Computed values

## α-cristobalite SiO2(101) with a single-silanol density of 4.9 nm⁻², band of the Si-O stretch of OH bonded to Si (the higher in wavenumber of 2 such; one mode per cell) at the reacting site after the step O-H* + Hf(MeCp)2Me(OMe) → O-Hf(MeCp)Me(OMe)* + MeCpH, A_cell = 1.6 nm²
rev-vdW-DF2 results
remark: not checked against measurements; the product may have lower forms
surface-normal component of the infrared intensity per cell: 57 km/mol